Simulation summary

Task: estimate the HSE06 hybrid DFT result for orthorhombic YAu3 (Pmmn).
Answer: cell volume per atom 19.9 Å³ per atom

Q: What does rSCAN give for monoclinic ordered Hf0.5Ti0.5VO4 (Pm)?
A: The maximum local spin moment is 1.046 Bohr magnetons.